monoclinic (P21/c) ZrO2 with Sc on 12.5% of the cation sites and compensating vacancies on 3.12% of the O sites, clamped to the polar phase's (001) plane at 0% biaxial strain, in its own lowest orientation, one quasi-random Zr28Sc4O62 cell
functional: DFT (LDA)
remark: not checked against measurements
ΔE relative to the polar Pca2_1 film: -21.1 meV per formula unit

diamond (C), oxygen–magnesium complex (O_C–Mg_C), charge +1, spin 3/2, about Cs symmetry, nucleus: C with 4 C at 1.53 to 1.55 Å, 2.33 Å from the atom with the most spin, mean of 2 alike
functional: hybrid DFT (HSE06)
remark: the ground state is unsure
smallest-magnitude principal value of the ¹³C hyperfine tensor: 11.9 MHz
¹³C hyperfine tensor eigenvalue with the second-largest absolute value: 12.0 MHz
largest-magnitude principal component of the carbon-13 HFC tensor: 17.5 MHz
core-polarization correction to the ¹³C Fermi-contact hyperfine coupling: -1.55 MHz

TiN(111), with a full layer of NH in the places of the next N, C atom (bonded to 3 H and C; one of 3 alike) of intact adsorbed AlEt3, coverage 1.08 per nm²
functional: RPBE ΔSCF on r2SCAN+rVV10 geometries
remark: not checked against measurements; an idealized termination; the hole is probably overscreened in this small cell
core-level C 1s binding-energy shift (relative to C bonded to 3 H and C in gaseous AlEt3, after adding the adsorbate-free surface's work function): -2.87 eV

amorphous gallium zinc oxide with an atomic Ga:Zn ratio of 1:5, O atom (bonded to 1 Ga and 3 Zn; 3.21 Å from the defect) at an O vacancy (charge +2; the missing O was bonded to 1 Ga and 2 Zn; nearest metals Zn at 2.0 Å, Zn at 2.7 Å, Ga at 2.7 Å, Zn at 2.8 Å and Zn at 3.0 Å)
functional: HSE06 on r2SCAN geometries
remark: such values missed their lab check; a learned potential made the glass; includes a lasting rearrangement of the glass
C_Q (e²qQ/h) of ¹⁷O: 4.01 MHz